Relaxed structures from a DFT study of the etch step *RuO + *F → RuOF(g) (the Ru is an adatom, and takes F from the terrace) on Ru(10-10) with 1.1 F per nm² on its terrace

They can include metastable forms and reference structures, such as a clean host or a free molecule. Learned potentials proposed many of the starting structures, and made any amorphous part.

A slab (FORu65), relaxed in r2SCAN+rVV10 with the first 32 atoms held:
67
Lattice="10.788 0 0 -5.394 8.5036 0 0 0 22.5" pbc="T T F"
Ru 0 1.063 6
Ru 2.697 1.063 6
Ru 5.394 1.063 6
Ru 8.091 1.063 6
Ru -2.697 5.315 6
Ru 0 5.315 6
Ru 2.697 5.315 6
Ru 5.394 5.315 6
Ru -1.349 3.189 6.779
Ru 1.349 3.189 6.779
Ru 4.046 3.189 6.779
Ru 6.743 3.189 6.779
Ru -4.045 7.441 6.779
Ru -1.348 7.441 6.779
Ru 1.349 7.441 6.779
Ru 4.046 7.441 6.779
Ru 1.349 1.063 8.336
Ru 4.045 1.063 8.336
Ru 6.743 1.063 8.336
Ru 9.44 1.063 8.336
Ru -1.349 5.315 8.336
Ru 1.349 5.315 8.336
Ru 4.046 5.315 8.336
Ru 6.743 5.315 8.336
Ru 0 3.189 9.114
Ru 2.697 3.189 9.114
Ru 5.394 3.189 9.114
Ru 8.091 3.189 9.114
Ru -2.697 7.441 9.114
Ru 0 7.441 9.114
Ru 2.697 7.441 9.114
Ru 5.394 7.441 9.114
Ru 0.001 1.053 10.705
Ru 2.698 1.061 10.707
Ru 5.397 1.06 10.705
Ru 8.094 1.06 10.706
Ru -2.693 5.32 10.705
Ru -0.003 5.319 10.708
Ru 2.684 5.316 10.671
Ru 5.408 5.321 10.668
Ru 1.334 3.188 11.448
Ru 6.753 3.179 11.448
Ru -1.349 3.191 11.48
Ru 4.049 3.174 11.453
Ru -4.031 7.447 11.473
Ru -1.346 7.446 11.477
Ru 1.342 7.452 11.472
Ru 4.046 7.45 11.468
Ru 4.041 5.332 12.844
Ru 1.33 1.077 13.008
Ru 4.044 1.055 13.019
Ru 6.747 1.053 13.035
Ru 9.449 1.057 13.023
Ru -1.36 5.348 13.025
Ru 1.326 5.319 13.003
Ru 6.765 5.293 12.989
Ru -0.019 3.177 13.676
Ru 8.098 3.172 13.678
Ru -2.699 7.468 13.747
Ru 0.003 7.454 13.713
Ru 2.711 3.233 13.757
Ru 5.364 3.263 13.774
Ru 2.713 7.394 13.817
Ru 5.406 7.342 13.889
Ru 3.994 4.831 15.172
O 3.957 6.798 15.274
F -3.904 7.483 15.432

A slab (FORu65, net moment 1.4 μB), relaxed in r2SCAN+rVV10 with the first 32 atoms held:
67
Lattice="10.788 0 0 -5.394 8.5036 0 0 0 22.5" pbc="T T F"
Ru 0 1.063 6
Ru 2.697 1.063 6
Ru 5.394 1.063 6
Ru 8.091 1.063 6
Ru -2.697 5.315 6
Ru 0 5.315 6
Ru 2.697 5.315 6
Ru 5.394 5.315 6
Ru -1.349 3.189 6.779
Ru 1.349 3.189 6.779
Ru 4.046 3.189 6.779
Ru 6.743 3.189 6.779
Ru -4.045 7.441 6.779
Ru -1.348 7.441 6.779
Ru 1.349 7.441 6.779
Ru 4.046 7.441 6.779
Ru 1.349 1.063 8.336
Ru 4.045 1.063 8.336
Ru 6.743 1.063 8.336
Ru 9.44 1.063 8.336
Ru -1.349 5.315 8.336
Ru 1.349 5.315 8.336
Ru 4.046 5.315 8.336
Ru 6.743 5.315 8.336
Ru 0 3.189 9.114
Ru 2.697 3.189 9.114
Ru 5.394 3.189 9.114
Ru 8.091 3.189 9.114
Ru -2.697 7.441 9.114
Ru 0 7.441 9.114
Ru 2.697 7.441 9.114
Ru 5.394 7.441 9.114
Ru 0.002 1.054 10.705
Ru 2.696 1.057 10.703
Ru 5.395 1.058 10.702
Ru 8.091 1.058 10.706
Ru -2.692 5.319 10.706
Ru -0.004 5.32 10.709
Ru 2.683 5.316 10.669
Ru 5.416 5.321 10.663
Ru -1.349 3.189 11.481
Ru 1.339 3.19 11.462
Ru 4.049 3.177 11.455
Ru 6.748 3.181 11.46
Ru -4.03 7.445 11.47
Ru -1.346 7.449 11.477
Ru 1.336 7.449 11.463
Ru 4.045 7.447 11.466
Ru 4.048 5.323 12.847
Ru 6.752 1.049 13.032
Ru 1.326 1.068 13.007
Ru 4.045 1.068 13.016
Ru 9.447 1.063 13.005
Ru -1.354 5.348 13.013
Ru 1.339 5.325 13.015
Ru 6.754 5.3 12.993
Ru -0.013 3.185 13.685
Ru 2.725 3.206 13.729
Ru 8.098 3.18 13.686
Ru -2.715 7.45 13.741
Ru 0.022 7.452 13.716
Ru 5.343 3.24 13.752
Ru 2.68 7.38 13.83
Ru 5.434 7.354 13.894
Ru 3.922 5.096 15.173
O 3.971 7.114 15.295
F -3.878 7.508 15.45

A slab (FORu65), relaxed in r2SCAN+rVV10 with the first 32 atoms held:
67
Lattice="10.788 0 0 -5.394 8.5036 0 0 0 22.5" pbc="T T F"
Ru 0 1.063 6
Ru 2.697 1.063 6
Ru 5.394 1.063 6
Ru 8.091 1.063 6
Ru -2.697 5.315 6
Ru 0 5.315 6
Ru 2.697 5.315 6
Ru 5.394 5.315 6
Ru -1.349 3.189 6.779
Ru 1.349 3.189 6.779
Ru 4.046 3.189 6.779
Ru 6.743 3.189 6.779
Ru -4.045 7.441 6.779
Ru -1.348 7.441 6.779
Ru 1.349 7.441 6.779
Ru 4.046 7.441 6.779
Ru 1.349 1.063 8.336
Ru 4.045 1.063 8.336
Ru 6.743 1.063 8.336
Ru 9.44 1.063 8.336
Ru -1.349 5.315 8.336
Ru 1.349 5.315 8.336
Ru 4.046 5.315 8.336
Ru 6.743 5.315 8.336
Ru 0 3.189 9.114
Ru 2.697 3.189 9.114
Ru 5.394 3.189 9.114
Ru 8.091 3.189 9.114
Ru -2.697 7.441 9.114
Ru 0 7.441 9.114
Ru 2.697 7.441 9.114
Ru 5.394 7.441 9.114
Ru 0.005 1.06 10.706
Ru 2.698 1.062 10.706
Ru 5.394 1.053 10.708
Ru 8.089 1.056 10.7
Ru -2.694 5.326 10.717
Ru -0.012 5.316 10.676
Ru 2.696 5.321 10.679
Ru 5.423 5.325 10.673
Ru 4.057 3.2 11.449
Ru -1.345 3.183 11.466
Ru 1.342 3.192 11.477
Ru 6.744 3.18 11.478
Ru -4.047 7.442 11.472
Ru -1.346 7.442 11.488
Ru 1.338 7.424 11.461
Ru 4.055 7.442 11.464
Ru 4.053 5.301 12.946
Ru 1.356 1.03 13.023
Ru 6.746 1.014 13.015
Ru 4.03 1.095 12.997
Ru 9.451 1.076 13.004
Ru -1.336 5.289 12.996
Ru 1.32 5.328 13.041
Ru 6.743 5.34 13.01
Ru 0.006 3.167 13.707
Ru 2.703 3.24 13.727
Ru 5.401 3.181 13.691
Ru 8.093 3.184 13.671
Ru -2.671 7.449 13.745
Ru 2.705 7.437 13.766
Ru 5.333 7.39 13.831
Ru -0.051 7.458 13.769
Ru 2.814 5.307 15.115
O 3.993 6.918 15.276
F -1.362 7.419 15.406

A slab (FORu65), relaxed in r2SCAN+rVV10 with the first 32 atoms held:
67
Lattice="10.788 0 0 -5.394 8.5036 0 0 0 22.5" pbc="T T F"
Ru 0 1.063 6
Ru 2.697 1.063 6
Ru 5.394 1.063 6
Ru 8.091 1.063 6
Ru -2.697 5.315 6
Ru 0 5.315 6
Ru 2.697 5.315 6
Ru 5.394 5.315 6
Ru -1.349 3.189 6.779
Ru 1.349 3.189 6.779
Ru 4.046 3.189 6.779
Ru 6.743 3.189 6.779
Ru -4.045 7.441 6.779
Ru -1.348 7.441 6.779
Ru 1.349 7.441 6.779
Ru 4.046 7.441 6.779
Ru 1.349 1.063 8.336
Ru 4.045 1.063 8.336
Ru 6.743 1.063 8.336
Ru 9.44 1.063 8.336
Ru -1.349 5.315 8.336
Ru 1.349 5.315 8.336
Ru 4.046 5.315 8.336
Ru 6.743 5.315 8.336
Ru 0 3.189 9.114
Ru 2.697 3.189 9.114
Ru 5.394 3.189 9.114
Ru 8.091 3.189 9.114
Ru -2.697 7.441 9.114
Ru 0 7.441 9.114
Ru 2.697 7.441 9.114
Ru 5.394 7.441 9.114
Ru -0.005 1.066 10.708
Ru 2.696 1.06 10.707
Ru 5.392 1.062 10.71
Ru 8.088 1.062 10.709
Ru -2.704 5.313 10.712
Ru -0.026 5.312 10.656
Ru 2.714 5.315 10.661
Ru 5.396 5.316 10.714
Ru 1.348 3.178 11.444
Ru -1.36 3.183 11.476
Ru 4.049 3.184 11.484
Ru 6.737 3.187 11.479
Ru -4.047 7.448 11.487
Ru 1.346 7.442 11.461
Ru 4.055 7.442 11.458
Ru -1.358 7.453 11.46
Ru 1.351 5.273 12.823
Ru 4.064 1.048 13.041
Ru 9.435 1.026 13.012
Ru 1.34 1.107 13.029
Ru 6.746 1.102 13.001
Ru 4.065 5.333 13.023
Ru 6.755 5.301 13.022
Ru -1.367 5.352 12.994
Ru 2.674 3.227 13.748
Ru 5.377 3.185 13.706
Ru 8.114 3.152 13.746
Ru -2.715 7.462 13.691
Ru 5.418 7.461 13.692
Ru 0.02 3.285 13.822
Ru 0.04 7.354 13.817
Ru 2.667 7.365 13.803
Ru 1.452 5.327 15.118
O 1.375 7.311 15.338
F -1.379 3.171 15.402

A slab (FORu65, net moment 6 μB), relaxed in r2SCAN+rVV10 with the first 32 atoms held:
67
Lattice="10.788 0 0 -5.394 8.5036 0 0 0 22.5" pbc="T T F"
Ru 0 1.063 6
Ru 2.697 1.063 6
Ru 5.394 1.063 6
Ru 8.091 1.063 6
Ru -2.697 5.315 6
Ru 0 5.315 6
Ru 2.697 5.315 6
Ru 5.394 5.315 6
Ru -1.349 3.189 6.779
Ru 1.349 3.189 6.779
Ru 4.046 3.189 6.779
Ru 6.743 3.189 6.779
Ru -4.045 7.441 6.779
Ru -1.348 7.441 6.779
Ru 1.349 7.441 6.779
Ru 4.046 7.441 6.779
Ru 1.349 1.063 8.336
Ru 4.045 1.063 8.336
Ru 6.743 1.063 8.336
Ru 9.44 1.063 8.336
Ru -1.349 5.315 8.336
Ru 1.349 5.315 8.336
Ru 4.046 5.315 8.336
Ru 6.743 5.315 8.336
Ru 0 3.189 9.114
Ru 2.697 3.189 9.114
Ru 5.394 3.189 9.114
Ru 8.091 3.189 9.114
Ru -2.697 7.441 9.114
Ru 0 7.441 9.114
Ru 2.697 7.441 9.114
Ru 5.394 7.441 9.114
Ru -0.005 1.066 10.706
Ru 2.697 1.061 10.705
Ru 5.393 1.062 10.708
Ru 8.09 1.063 10.708
Ru -2.703 5.313 10.708
Ru -0.023 5.312 10.66
Ru 2.714 5.317 10.666
Ru 5.397 5.316 10.711
Ru -1.358 3.187 11.474
Ru 1.348 3.18 11.454
Ru 4.051 3.185 11.48
Ru 6.739 3.188 11.479
Ru 1.347 7.442 11.459
Ru 4.058 7.44 11.454
Ru -4.047 7.45 11.485
Ru -1.359 7.451 11.454
Ru 1.351 5.288 12.845
Ru 4.064 1.044 13.034
Ru 9.434 1.026 13.004
Ru 1.338 1.1 13.026
Ru 6.744 1.088 12.996
Ru 4.06 5.33 13.02
Ru 6.752 5.307 13.016
Ru -1.362 5.351 12.989
Ru 2.674 3.216 13.736
Ru 5.384 3.187 13.704
Ru 8.107 3.167 13.748
Ru -2.704 7.452 13.694
Ru 5.407 7.453 13.697
Ru 0.023 3.277 13.818
Ru 0.018 7.37 13.829
Ru 2.689 7.381 13.813
Ru 1.484 5.266 15.175
O 1.372 7.273 15.312
F -1.385 3.14 15.399

A slab (FORu65, net moment 0.1 μB), relaxed in r2SCAN+rVV10 with the first 32 atoms held:
67
Lattice="10.788 0 0 -5.394 8.5036 0 0 0 22.5" pbc="T T F"
Ru 0 1.063 6
Ru 2.697 1.063 6
Ru 5.394 1.063 6
Ru 8.091 1.063 6
Ru -2.697 5.315 6
Ru 0 5.315 6
Ru 2.697 5.315 6
Ru 5.394 5.315 6
Ru -1.349 3.189 6.779
Ru 1.349 3.189 6.779
Ru 4.046 3.189 6.779
Ru 6.743 3.189 6.779
Ru -4.045 7.441 6.779
Ru -1.348 7.441 6.779
Ru 1.349 7.441 6.779
Ru 4.046 7.441 6.779
Ru 1.349 1.063 8.336
Ru 4.045 1.063 8.336
Ru 6.743 1.063 8.336
Ru 9.44 1.063 8.336
Ru -1.349 5.315 8.336
Ru 1.349 5.315 8.336
Ru 4.046 5.315 8.336
Ru 6.743 5.315 8.336
Ru 0 3.189 9.114
Ru 2.697 3.189 9.114
Ru 5.394 3.189 9.114
Ru 8.091 3.189 9.114
Ru -2.697 7.441 9.114
Ru 0 7.441 9.114
Ru 2.697 7.441 9.114
Ru 5.394 7.441 9.114
Ru 0.004 1.057 10.702
Ru 2.697 1.062 10.704
Ru 5.394 1.054 10.704
Ru 8.087 1.056 10.701
Ru -2.696 5.323 10.713
Ru -0.012 5.316 10.676
Ru 2.695 5.322 10.681
Ru 5.419 5.324 10.671
Ru -1.343 3.185 11.465
Ru 1.339 3.195 11.475
Ru 4.056 3.199 11.456
Ru 6.741 3.182 11.478
Ru -4.044 7.442 11.465
Ru -1.347 7.442 11.483
Ru 1.334 7.424 11.461
Ru 4.053 7.44 11.463
Ru 1.35 1.035 13.017
Ru 6.744 1.021 13.01
Ru 4.038 1.091 12.99
Ru 9.452 1.073 12.995
Ru -1.333 5.291 12.989
Ru 1.333 5.331 13.041
Ru 4.054 5.302 12.951
Ru 6.744 5.341 13.003
Ru 0.008 3.168 13.708
Ru 2.698 3.208 13.711
Ru 5.397 3.185 13.701
Ru 8.092 3.189 13.676
Ru -2.678 7.444 13.749
Ru 2.705 7.449 13.775
Ru 5.349 7.397 13.834
Ru -0.04 7.452 13.77
Ru 2.85 5.317 15.121
O 3.997 6.995 15.277
F -1.369 7.424 15.404

A slab (FORu65, net moment 1.1 μB), relaxed in r2SCAN+rVV10 with the first 32 atoms held:
67
Lattice="10.788 0 0 -5.394 8.5036 0 0 0 22.5" pbc="T T F"
Ru 0 1.063 6
Ru 2.697 1.063 6
Ru 5.394 1.063 6
Ru 8.091 1.063 6
Ru -2.697 5.315 6
Ru 0 5.315 6
Ru 2.697 5.315 6
Ru 5.394 5.315 6
Ru -1.349 3.189 6.779
Ru 1.349 3.189 6.779
Ru 4.046 3.189 6.779
Ru 6.743 3.189 6.779
Ru -4.045 7.441 6.779
Ru -1.348 7.441 6.779
Ru 1.349 7.441 6.779
Ru 4.046 7.441 6.779
Ru 1.349 1.063 8.336
Ru 4.045 1.063 8.336
Ru 6.743 1.063 8.336
Ru 9.44 1.063 8.336
Ru -1.349 5.315 8.336
Ru 1.349 5.315 8.336
Ru 4.046 5.315 8.336
Ru 6.743 5.315 8.336
Ru 0 3.189 9.114
Ru 2.697 3.189 9.114
Ru 5.394 3.189 9.114
Ru 8.091 3.189 9.114
Ru -2.697 7.441 9.114
Ru 0 7.441 9.114
Ru 2.697 7.441 9.114
Ru 5.394 7.441 9.114
Ru -0.005 1.065 10.707
Ru 2.693 1.066 10.697
Ru 5.397 1.065 10.704
Ru 8.092 1.059 10.705
Ru -2.694 5.314 10.707
Ru -0.007 5.317 10.686
Ru 2.7 5.31 10.684
Ru 5.414 5.308 10.671
Ru -1.346 3.188 11.477
Ru 1.335 3.201 11.459
Ru 4.05 3.187 11.45
Ru 6.746 3.187 11.463
Ru -4.052 7.446 11.477
Ru -1.334 7.435 11.482
Ru 1.355 7.432 11.49
Ru 4.05 7.436 11.476
Ru 4.051 5.322 12.949
Ru 1.359 1.086 13.009
Ru 4.046 1.06 12.991
Ru 6.73 1.088 13.009
Ru 9.422 1.061 13.013
Ru -1.337 5.308 13.011
Ru 1.342 5.3 13.037
Ru 6.737 5.304 13.002
Ru -0.011 3.181 13.713
Ru 8.078 3.19 13.697
Ru -2.698 7.44 13.676
Ru 2.712 7.403 13.747
Ru 5.416 7.444 13.704
Ru -0.029 7.463 13.697
Ru 2.686 3.19 13.773
Ru 5.38 3.219 13.81
Ru 2.928 5.29 15.173
O 3.981 3.654 15.251
F 2.076 7.014 15.786

A slab (FORu65, net moment 1.1 μB), relaxed in r2SCAN+rVV10 with the first 32 atoms held:
67
Lattice="10.788 0 0 -5.394 8.5036 0 0 0 22.5" pbc="T T F"
Ru 0 1.063 6
Ru 2.697 1.063 6
Ru 5.394 1.063 6
Ru 8.091 1.063 6
Ru -2.697 5.315 6
Ru 0 5.315 6
Ru 2.697 5.315 6
Ru 5.394 5.315 6
Ru -1.349 3.189 6.779
Ru 1.349 3.189 6.779
Ru 4.046 3.189 6.779
Ru 6.743 3.189 6.779
Ru -4.045 7.441 6.779
Ru -1.348 7.441 6.779
Ru 1.349 7.441 6.779
Ru 4.046 7.441 6.779
Ru 1.349 1.063 8.336
Ru 4.045 1.063 8.336
Ru 6.743 1.063 8.336
Ru 9.44 1.063 8.336
Ru -1.349 5.315 8.336
Ru 1.349 5.315 8.336
Ru 4.046 5.315 8.336
Ru 6.743 5.315 8.336
Ru 0 3.189 9.114
Ru 2.697 3.189 9.114
Ru 5.394 3.189 9.114
Ru 8.091 3.189 9.114
Ru -2.697 7.441 9.114
Ru 0 7.441 9.114
Ru 2.697 7.441 9.114
Ru 5.394 7.441 9.114
Ru 0.003 1.06 10.703
Ru 2.698 1.067 10.705
Ru 5.389 1.06 10.707
Ru 8.087 1.06 10.697
Ru -2.694 5.316 10.707
Ru -0.008 5.312 10.686
Ru 2.7 5.32 10.684
Ru 5.414 5.321 10.671
Ru 4.05 7.442 11.45
Ru -1.334 3.194 11.482
Ru 1.355 3.197 11.49
Ru 4.049 3.193 11.477
Ru 6.736 3.184 11.477
Ru -4.042 7.442 11.463
Ru -1.346 7.441 11.477
Ru 1.335 7.428 11.458
Ru 4.051 5.308 12.95
Ru 1.336 1.038 13.009
Ru 6.753 1.04 13.009
Ru 4.028 1.065 13.012
Ru 9.44 1.066 12.991
Ru -1.337 5.322 13.011
Ru 1.342 5.33 13.036
Ru 6.736 5.326 13.002
Ru -0.029 3.166 13.697
Ru 2.712 3.226 13.747
Ru 5.416 3.184 13.705
Ru 8.09 3.189 13.676
Ru -2.711 7.44 13.698
Ru -0.011 7.448 13.713
Ru 2.685 7.44 13.772
Ru 5.38 7.41 13.811
Ru 2.924 5.341 15.173
O 3.979 6.978 15.251
F 2.07 3.617 15.787

A slab (FORu65, net moment 1.1 μB), relaxed in r2SCAN+rVV10 with the first 32 atoms held:
67
Lattice="10.788 0 0 -5.394 8.5036 0 0 0 22.5" pbc="T T F"
Ru 0 1.063 6
Ru 2.697 1.063 6
Ru 5.394 1.063 6
Ru 8.091 1.063 6
Ru -2.697 5.315 6
Ru 0 5.315 6
Ru 2.697 5.315 6
Ru 5.394 5.315 6
Ru -1.349 3.189 6.779
Ru 1.349 3.189 6.779
Ru 4.046 3.189 6.779
Ru 6.743 3.189 6.779
Ru -4.045 7.441 6.779
Ru -1.348 7.441 6.779
Ru 1.349 7.441 6.779
Ru 4.046 7.441 6.779
Ru 1.349 1.063 8.336
Ru 4.045 1.063 8.336
Ru 6.743 1.063 8.336
Ru 9.44 1.063 8.336
Ru -1.349 5.315 8.336
Ru 1.349 5.315 8.336
Ru 4.046 5.315 8.336
Ru 6.743 5.315 8.336
Ru 0 3.189 9.114
Ru 2.697 3.189 9.114
Ru 5.394 3.189 9.114
Ru 8.091 3.189 9.114
Ru -2.697 7.441 9.114
Ru 0 7.441 9.114
Ru 2.697 7.441 9.114
Ru 5.394 7.441 9.114
Ru -0.001 1.068 10.705
Ru 2.694 1.06 10.703
Ru 5.398 1.06 10.696
Ru 8.096 1.06 10.707
Ru -2.717 5.32 10.67
Ru -0.003 5.321 10.684
Ru 2.704 5.311 10.686
Ru 5.391 5.316 10.707
Ru -1.352 3.194 11.476
Ru 1.342 3.197 11.49
Ru 4.031 3.194 11.482
Ru 6.749 3.184 11.477
Ru -4.049 7.442 11.463
Ru -1.353 7.442 11.45
Ru 1.362 7.428 11.458
Ru 4.043 7.441 11.477
Ru -1.354 5.307 12.949
Ru 1.361 1.037 13.009
Ru 6.732 1.04 13.009
Ru 4.046 1.065 12.991
Ru 9.458 1.064 13.012
Ru 1.356 5.33 13.036
Ru 4.034 5.322 13.011
Ru 6.749 5.326 13.002
Ru -0.015 3.227 13.746
Ru 2.727 3.164 13.697
Ru 5.396 3.191 13.676
Ru 8.069 3.183 13.704
Ru 2.709 7.448 13.712
Ru 5.407 7.44 13.697
Ru -2.683 7.41 13.811
Ru 0.012 7.44 13.773
Ru -0.229 5.339 15.173
O -1.285 6.974 15.251
F 0.621 3.615 15.786
